Hg4CdF10 (I4/m) by r2SCAN meta-GGA -> electron density-of-states effective mass 0.34 m_0, effective density of states for electrons at room temperature 5e+18 cm^-3, energy difference between the first and second conduction bands 3.62 eV, effective mass (holes) 9.1 m_0, effective hole mass for density of states calculations 12 m_0, hole effective density of states (Nv) at room temperature 1.1e+21 cm^-3
AcCoN3 (C2/m, #12) by r2SCAN meta-GGA -> electron density-of-states effective mass 4.4 m_0, effective density of states for electrons at room temperature 2.3e+20 cm^-3, energy difference between the first and second conduction bands 0.02 eV, effective mass (holes) 2.9 m_0, effective hole mass for density of states calculations 8.5 m_0, hole effective density of states (Nv) at room temperature 6.2e+20 cm^-3
YBiRu2O7 (Imma, #74) by r2SCAN meta-GGA -> electron density-of-states effective mass 3.4 m_0, effective density of states for electrons at room temperature 1.6e+20 cm^-3, energy difference from the first conduction band to the next with the same spin 0.00 eV, effective mass (holes) 3.2 m_0, effective hole mass for density of states calculations 4.1 m_0, hole effective density of states (Nv) at room temperature 2.1e+20 cm^-3
C28H14Cl2N4 (P-1) by r2SCAN+rVV10 -> electron density-of-states effective mass 3.0 m_0, effective density of states for electrons at room temperature 1.3e+20 cm^-3, energy difference between the first and second conduction bands 1.39 eV, effective mass (holes) 0.72 m_0, effective hole mass for density of states calculations 2.0 m_0, hole effective density of states (Nv) at room temperature 7e+19 cm^-3